Computed values

4H-SiC (No. 186), (O_C–C_Si) defect complex, 4H polytype, charge +1, spin 1/2, on the hexagonal site of C and the quasi-cubic site of Si, about Cs symmetry, nucleus: C with 3 C at 1.56 to 1.57 Å, part of the defect and with the most spin by r2SCAN on HSE06 geometries (remark: in a test radical the isotropic part was over 25% off the all-electron value) => isotropic HFCC for ¹³C 161 MHz, anisotropic ¹³C HFC A_aniso (A∥ = A_iso + 2A_aniso) 65.0 MHz
C (No. 227), Hf_C center, charge -1, spin 1/2, about D2d symmetry, nucleus: C with 4 C at 1.51 to 1.54 Å, 5.07 Å from the atom with the most spin, mean of 8 alike by r2SCAN on HSE06 geometries (remark: in a test radical the isotropic part was over 25% off the all-electron value) => isotropic HFCC for ¹³C 8.45 MHz, anisotropic ¹³C HFC A_aniso (A∥ = A_iso + 2A_aniso) -0.07 MHz